DFT results

MoN4Ti3 (space group C2/m, #12) | PET-OMat-S (machine-learned potential) | volume per atom: 10 Å³ per atom
AlGeO5Y (space group Pbam, #55), Sb_Ge, site fraction 1/4 | DD-RSH-CAM | calculated width of the largest electronic gap close to EF: 2.931 eV | calculated energy separation between the highest filled and lowest empty states: 2.840 eV | total magnetization of the cell: 1 Bohr magnetons | highest spin magnetic moment among all atomic sites: 0.139 Bohr magnetons
copper(II) molybdate-III(100) slab, thickness t = 13.9 Å | rVV10 (remark: not the ground state) | highest spin magnetic moment among all atomic sites: 0.595 Bohr magnetons
NiRu4Y5(110) slab (space group P4/mmm, #123), thickness t = 7.1 Å | r²SCAN | density of electronic states g(E) within roughly 0.2 eV on either side of the Fermi level: 1.034 states/eV per atom
Sc3C2 (space group P-3m1), neutral C vacancy, 35-atom cell, C-rich | PBEsol | ΔEf: 0.6 eV
AuCu5Ga2 (space group I4/mmm), neutral Cu-on-Ga antisite, 32-atom cell | optPBE-vdW | density of electronic states g(E) within roughly 0.4 eV on either side of the Fermi level: 0.302 states/eV per atom
CrB-type ZrAl (space group Cmcm), Na substituting for Zr, 1 in 12 | r²SCAN | ΔE_sub: 2.6 eV
Ge7Sn (space group Pm, #6), neutral V_Sn (site 1 of 2), cell size N_atoms = 32 | GFN1-xTB (tight binding) | density of electronic states g(E) within roughly 0.4 eV on either side of the Fermi level: 0.248 states/eV per atom
Hf2S (space group P63/mmc), Cu substituting for Hf, 1 in 16 | PBEsol | ΔE_sub: 1.8 eV
Al4Cu2Ti (space group R3m, #160) | EAM (force field) | lowest Γ-point phonon frequency excluding acoustic modes (imaginary reported as negative): 46.16 cm⁻¹
Mo3S4Se4Ta (space group Pm, #6) | LDA (remark: doubtful: it includes the strain energy of another functional's geometry) | enthalpy of formation: -0.9 eV/atom
BiIn2GaS6 (space group P21/m), (010) surface, 7.6 Å film | r²SCAN | electron affinity (EA): 4.2 eV
As2SeSiY4 (space group I-4m2, #119) | MACE-MPA-0 (machine-learned potential) | volume per atom: 25 Å³ per atom
Au6Ba2MgSi (space group R-3m, #166) | HSE06 | density of electronic states g(E) within roughly 0.4 eV on either side of the Fermi level: 0.359 states/eV per atom
Ge2Hf2Ta (space group P4/mbm, #127), neutral V_Ge, 30-atom simulation cell, with respect to the elemental phases | SevenNet-0 (machine-learned potential) | ΔEf: 2.4 eV
Ir7SbSi10 (space group Cm, #8), closely spaced impurity pair | r²SCAN | a: 12.04 angstrom | unit cell dimension b: 7.505 angstrom | c-axis length: 12.76 angstrom | shortest Sb···Sb pair distance d_min: 2.909 angstrom
B2NP (space group R3m, #160) | PBEsol | enthalpy of formation: -0.4 eV/atom
CuPtSb(001) slab (space group Cmce, #64), thickness t = 9.7 Å | PBEsol | workfunction: 4.7 eV
Bi3La8SeTe4 (space group R-3m, #166), Mo_Bi, site fraction 1/6 | HSE06 | density of electronic states g(E) within roughly 0.4 eV on either side of the Fermi level: 0.373 states/eV per atom
La2OS2, (010)-cut slab, thickness: approx. 8 Å, indexing: ordered cell, substitution: Te for outermost S | HSE06 | calculated lowest direct bandgap: 1.338 eV
Ba2SrCaS4 (space group P2/m) | AM05 (remark: doubtful: it includes the strain energy of another functional's geometry) | enthalpy of formation: -2.0 eV/atom
MnCo2Al4 (space group R-3m) | PBEsol+DMFT | long-time d-shell moment in the paramagnet (maximum over sites): 2.767 Bohr magnetons | instantaneous d-shell moment (maximum over sites): 3.061 Bohr magnetons
Nb8TaTi2(100) slab (space group C2/m, #12), thickness t = 11.6 Å | r²SCAN+D3(BJ)-ATM | surface energy per unit area: 2.6 J m-2
Sc3Ir2Cu (space group Cmmm), (100) surface, 6.8 Å film | r²SCAN+SOC | density of electronic states g(E) within roughly 0.2 eV on either side of the Fermi level: 0.632 states/eV per atom
Ba3In4P4Sr (space group I4mm, #107) | r²SCAN | density of electronic states g(E) within roughly 0.4 eV on either side of the Fermi level: 0.254 states/eV per atom | GH: 19.02 GPa | Hill-averaged Young's modulus: 48.02 GPa | frequency of the highest optical mode at Γ in the computed cell: 329.9 cm⁻¹ | energy relative to the composition-weighted average of SrInP and BaInP in their P4/nmm forms: 10.50 meV atom⁻¹ | Poisson's ratio (Hill): 0.262
LaNiSb2 (space group P4/nmm, #129) | LDA | density of electronic states g(E) within roughly 0.4 eV on either side of the Fermi level: 0.618 states/eV per atom
CeCu2Si2(100) slab (space group I4/mmm, #139), thickness t = 6.0 Å | r²SCAN+D3(BJ)+SOC | density of electronic states g(E) within roughly 0.2 eV on either side of the Fermi level: 1.587 states/eV per atom
wurtzite-stannite CZSiS, In_Si, site fraction 1/4 | r²SCAN | a: 7.375 angstrom | unit cell dimension b: 6.475 angstrom | c-axis length: 6.171 angstrom | average of the 4 shortest interatomic distances from the doping site: 2.442 angstrom | ΔV_atom/V_atom: 2.816 %
NiRh8 (space group I4/mmm, #139) | PBEsol | lowest Γ-point phonon frequency excluding acoustic modes (imaginary reported as negative): 147.0 cm⁻¹
Co8N (space group Fm-3m), C substituting for N, 1 in 4 | PBEsol | ΔE_sub: 0.4 eV
As2BaCu4(10-10) slab (space group R-3m, #166), thickness t = 3.6 Å | PBEsol | workfunction: 3.8 eV
C2SSc4Se (space group Amm2, #38) | HSE06 | volume per atom: 16 Å³ per atom